ordered CuGa0.5Al0.5OSe (#5) / mBEEF / density of states N(E) averaged over approximately E_F ± 0.2 eV: 0.025 states/eV per atom
TaW6Mo (#123) / BLYP / density of states N(E) averaged over approximately E_F ± 0.2 eV: 0.404 states/eV per atom
TaNbN (Cm), +0.75% biaxial strain in the (001) plane / r²SCAN / density of states N(E) averaged over approximately E_F ± 0.2 eV: 0.343 states/eV per atom / average in-plane stress (tensile positive): 3.589 GPa
InGa2B2Bi5 (#160) / vdW-DF / density of states N(E) averaged over approximately E_F ± 0.2 eV: 0.183 states/eV per atom
TaPtSe4 (P2/m), at 2 GPa / LDA / density of states N(E) averaged over approximately E_F ± 0.2 eV: 0.536 states/eV per atom
Sr2FeTaO6 (#123) / v2-sregTM / density of states N(E) averaged over approximately E_F ± 0.2 eV: 0.241 states/eV per atom / spin polarization near E_F: -51.88 % / largest single-site spin moment (m_max): 3.536 μ_B
Ir2NiCu2Al5 (#8), under biaxial strain of +1.5% in the (010) plane / HSE06 / density of states N(E) averaged over approximately E_F ± 0.2 eV: 0.292 states/eV per atom
Heusler FeCo2Ge, under biaxial strain of -2% in the (110) plane / r²SCAN (remark: doubtful: the average over energy may be far from the value at the Fermi level itself, and can even change the other way) / density of states N(E) averaged over approximately E_F ± 0.2 eV: 0.171 states/eV per atom / mean magnitude of the group velocity on the Fermi surface: 8.894 10⁵ m/s / spin polarization near E_F: 70.77 %
Hf3FeRh2 (#123) / PBEsol+SOC / density of states N(E) averaged over approximately E_F ± 0.2 eV: 0.817 states/eV per atom / largest single-site spin moment (m_max): 1.013 μ_B / largest magnitude of the atomic orbital moment μ_L: 0.033 μ_B
Zr6RuSi2 (#189) / r²SCAN / density of states N(E) averaged over approximately E_F ± 0.2 eV: 1.056 states/eV per atom / G_VRH: 45.30 GPa / Hill-averaged Young's modulus: 121.5 GPa / c11: 197.3 GPa / c12: 73.27 GPa / c13: 117.2 GPa
Hf6Bi2P (#189), at the lattice parameters of Ti6Bi2P / r²SCAN / density of states N(E) averaged over approximately E_F ± 0.2 eV: 0.566 states/eV per atom
LaCdIn5 (#123) / r2SCAN+SOC (remark: doubtful) / density of states N(E) averaged over approximately E_F ± 0.2 eV: 0.345 states/eV per atom
V2Se3 (#148) / LDA / density of states N(E) averaged over approximately E_F ± 0.2 eV: 0.674 states/eV per atom / spin polarization near E_F: 18.14 % / largest single-site spin moment (m_max): 1.393 μ_B
Mn6FeGaO2 (Fm-3m) / vdW-DF-cx / density of states N(E) averaged over approximately E_F ± 0.2 eV: 0.902 states/eV per atom / spin polarization near E_F: -10.11 % / largest single-site spin moment (m_max): 2.806 μ_B
Ba6CdBiSb (#174) / TASK / density of states N(E) averaged over approximately E_F ± 0.2 eV: 0.294 states/eV per atom
HgGeBi2 (I-42d) / OFR2 / density of states N(E) averaged over approximately E_F ± 0.2 eV: 0.176 states/eV per atom